According to HSE06-D3(BJ)//r²SCAN+rVV10, the reaction O-H* + HfCpCl3 → O-Hf(C5H5)Cl2* + HCl (HfCpCl3 = trichloro(cyclopentadienyl)hafnium) at a full inhibitor layer of acetic acid (bound by AcOH + OH* → C2H3O2* + H2O; 6.7 per nm²), less one molecule per cell, on amorphous HfO2 with 6.7 OH per nm² (1.19 nm² cell) (remark: not checked against measurements; a surface atom is drawn up, over an unknown barrier; from a constrained structure, not a true saddle; one patch of a glass that a learned potential made) has a transition-state energy referenced to the reactants at infinite separation of 1.17 eV, a ΔE‡ (from the adsorbed state) of 2.45 eV and a shift of the transition-state energy by the inhibitor, inhibited less uninhibited surface, each at its best site of 2.58 eV.
At the transition-state theory on r²SCAN+rVV10 level, the reaction O-[C3H9Si]* + Ru(EtCp)(NC4H4) → O-Ru(NC4H4)* + [C3H9Si]EtCp (Ru(EtCp)(NC4H4) = (ethylcyclopentadienyl)(pyrrolyl)ruthenium) at a full inhibitor layer of (dimethylamino)trimethylsilane (bound by SiMe3(NMe2) + H* → SiC3H9* + C2H7N; 2.8 per nm²), less one molecule per cell, on amorphous SiO2 with 4.1 OH per nm² (1.45 nm² cell, gas at 10 Pa) (remark: not checked against measurements; a higher saddle may lie on the way; from a constrained structure, not a true saddle; one patch of a glass that a learned potential made; the slab has a lower form; with estimated vibrations) shows a log₁₀ of the Arrhenius prefactor for the surface reaction starting from the adsorbed state, in s⁻¹, at 250 °C of 11.8 and a decadic logarithm of the rate coefficient in s⁻¹ for reaction out of the adsorbed state at 250 °C of -25.5.
According to transition-state theory on r²SCAN+rVV10, the reaction HfCp2Cl2 → C10H9Cl2Hf* + H* (by C-H scission; HfCp2Cl2 = dichlorobis(cyclopentadienyl)hafnium) at a full inhibitor layer of aniline (bound by aniline → C6H6N* + ½ H2; 2.7 per nm²), less one molecule per cell, on bare W(110) surface (1.48 nm² cell, gas at 10 Pa) (remark: not checked against measurements; with estimated vibrations) has an Arrhenius activation energy of the reaction from the adsorbed state at 250 °C of 0.68 eV, a log₁₀ of the Arrhenius prefactor for the surface reaction starting from the adsorbed state, in s⁻¹, at 250 °C of 13.1, a decadic logarithm of the rate coefficient in s⁻¹ for reaction out of the adsorbed state at 250 °C of 6.6, a log10(k_−1/s⁻¹) for the reverse step at 250 °C of 4.2 and a log10 of the reactive uptake coefficient at 250 °C of 0.0.
According to r²SCAN+rVV10, the reaction MoOCl3* + H2 → MoHOCl2* + HCl on hydroxylated monoclinic ZrO2(-111) (4.5 bridging OH per nm²) bearing the product of O-H* + MoOCl4 → O-MoOCl3* + HCl (1.33 nm² cell) (remark: not checked against measurements) has a ΔE‡ (from the adsorbed state) of 1.32 eV, a transition-state energy referenced to the reactants at infinite separation of 1.13 eV, a reaction energy before product desorption, relative to the separated reactants of 1.09 eV, a net reaction energy with reactants and products at infinite separation of 1.22 eV and a desorption energy E_des of the gas-phase product of 0.13 eV.